Simulation summary

crystal, space group, case, functional, remark, result
triclinic Cs12Zn5GeSe12, "P1, No. 1", -, r2SCAN+rVV10, -, mass density 4.53 g cm⁻³; energy relative to competing phases 46 meV atom⁻¹; cohesive energy E_c 3.00 eV atom⁻¹
tetragonal CaY2Al6, "I41/amd, No. 141", -, r2SCAN, -, volume per atom 20 Å³/atom
NaBa4AgAs2Te2, Pmmn, neutral Te vacancy, r2SCAN+rVV10, -, net magnetic moment of the vacancy supercell relative to the pristine supercell 0.83 μB
monoclinic Rb3Cr7O12, "C2/m, No. 12", -, r2SCAN, the magnetic order is undecided, largest atom-resolved magnetic moment 2.43 μB; μ_0M_s 0.00 T; E(lowest non-FM order) − E(FM) -71 meV per magnetic atom
Ca7Cu8NiO16, Pmm2, -, HSE06, -, volume per atom 12 Å³/atom
monoclinic Nd2Ti3O9, "Cm, No. 8", -, r2SCAN, -, compression modulus 185 GPa
K12BaY13SbS25, R3, -, r2SCAN, -, total magnetic moment per atom 0.0 μ_B/atom
orthorhombic Ca4La6IrPd39Al10, "Pmmm, No. 47", interstitial H, r2SCAN, -, E_b of one added H atom 0.71 eV; excess volume of the cell with one added H atom over the pristine cell 3.3 Å^3
triclinic Ni3RhAs4Se4, "P1, No. 1", (100) surface plane, r2SCAN, -, γ_surf 0.5 J m⁻²
rhombohedral Ru3Be, "R-3m, No. 166", -, r2SCAN, -, modulus of rigidity (G) 96 GPa; Young's modulus E 255 GPa
orthorhombic Mo3Au2Si6, "Immm, No. 71", (001) surface plane, r2SCAN, -, work function Φ 4.9 eV
cubic Tb2CdTe4, "Fd-3m, No. 227", -, HSE06, 4f levels left out, calculated smallest direct gap 0.57 eV
cubic Mg3Ni20B6, "Fm-3m, No. 225", -, r2SCAN, -, mass density 7.61 g cm⁻³; energy relative to competing phases -10 meV atom⁻¹; cohesive energy E_c 4.94 eV atom⁻¹; D(E_F) 0.46 per eV per atom
orthorhombic Li2ZnSe2, "Pmn21, No. 31", (101) surface plane, r2SCAN+rVV10, -, γ_surf 0.5 J m⁻²
hexagonal Ti2AlB6, "P6/mmm, No. 191", -, r2SCAN, -, mass density 4.07 g cm⁻³; energy relative to competing phases 41 meV atom⁻¹; cohesive energy E_c 6.28 eV atom⁻¹; D(E_F) 0.16 per eV per atom
Sc2Ti2O7, C2/m, (021) surface, r2SCAN, -, γ_surf 1.1 J m⁻²